Calculated properties

Within transition-state theory on rev-vdW-DF2//r2SCAN+rVV10, the reaction SiH2Cl2(g) → SiHCl2* + H* (dissociative adsorption) at the two atoms of the upper terrace's last dimer (bare Si and bare Si) on Si(001)-(2×1):H surface with SB steps of the rebonded type, bare only at the reaction site (4.73 nm² cell) (remark: r2SCAN+rVV10 missed its lab check on barriers) is found to have a log10 of the rate constant in s⁻¹ from the adsorbed state at 800 °C of 10.4.
Within transition-state theory on rev-vdW-DF2//r2SCAN+rVV10, the etch step (*O)3SiCl + HF(g) + H2O(g) → (*O)2SiClF + *OH + H2O(g) (HF breaking the Si-O back bond, with H2O as the proton's relay) on α-cristobalite SiO2(101) surface with 4.9 single silanols/nm² (1.63 nm² cell) (remark: r2SCAN+rVV10 missed its lab check on barriers; a higher saddle may lie on the way; a lower path may exist) is found to have a log10 of the rate constant in s⁻¹ for reaction from the adsorbed state at 25 °C of -15.1, a log10 of the rate constant in s⁻¹ for reaction from the adsorbed state at 250 °C of -3.5 and a log10 of the rate constant in s⁻¹ for reaction from the adsorbed state at 600 °C of 2.5.